DFT results

an O vacancy holding one H in amorphous In-Ge oxide (In:Ge = 5:1), charge +1, with H bonded to In at 1.88 Å, In at 2.06 Å, and 2.87 Å from the nearest O; r²SCAN (remark: a learned potential made the glass; this method's wavenumbers just missed their lab check); top harmonic frequency among the H vibrations 1369 cm⁻¹; q_Bader(H) -0.46 e
hydrogen interstitial defect in a-In-Ta-O, In/Ta = 5/1, charge -1, H coordinated by In at 1.87 Å and Ta at 1.92 Å, nearest-neighbour O of H at 2.27 Å; r²SCAN (remark: a learned potential made the glass; this method's wavenumbers just missed their lab check); top harmonic frequency among the H vibrations 1498 cm⁻¹; q_Bader(H) -0.46 e
H interstitial in amorphous In-Sn-Zn-O (In:Sn:Zn = 4:1:1), charge -1, H coordinated by Zn at 1.64 Å and In at 1.95 Å, nearest-neighbour O of H at 2.68 Å; r²SCAN (remark: a learned potential made the glass; this method's wavenumbers just missed their lab check); top harmonic frequency among the H vibrations 1637 cm⁻¹; q_Bader(H) -0.47 e